First-principles data

Hf2S (P-3m1) / GGA-PBEsol / mean atomic volume: 18.8 A^3/atom
ordered Sc0.625Al0.375N (R-3m) / GGA-PBEsol / C13: 96.87 GPa / C33: 490.2 GPa / C44: 145.8 GPa / Poisson's ratio (Hill): 0.218 / longitudinal sound speed in the polycrystalline material: 10.09 km/s / transverse acoustic velocity vT in polycrystalline form: 6.059 km/s
BaSr4O5 (C2/m) / r²SCAN (remark: doubtful) / electron band mass: 0.53 mₑ
Mg2H2O3 (P-3m1), -1% uniaxial strain along [11-20] / PET-OMAD-S+D3(BJ) (machine-learned potential) / mean atomic volume: 8.1 A^3/atom
K2AgIrCl6 (P-3m1), uniaxial ε_[1-100] = +1%, ε⊥ = 0 / r²SCAN (remark: without LO-TO splitting) / highest optical phonon frequency at Γ: 317 cm^-1
CuNbO3 (C2/m), +2.4% biaxial strain in the (001) plane, other dimensions held / GGA-PBEsol / lowest ω_opt(Γ) (< 0 if imaginary): 39.78 cm^-1
orthorhombic Cu2GeSe3 (Imm2) / DFT-LDA (remark: doubtful: it includes the strain energy of another functional's geometry) / formation energy from the elements: -0.22 eV atom⁻¹; vs measured: formation enthalpy -173.9 kJ/mol (298 K, EMF)
Mg3ZnO4 (C2/m), -1.5% biaxial strain in the (100) plane / r²SCAN / directionally averaged lattice thermal conductivity κL at 300 K: 18.92 W m-1 K-1 / mean phonon thermal conductivity κph at 300 K, excluding phonon-isotope scattering: 19.91 W m-1 K-1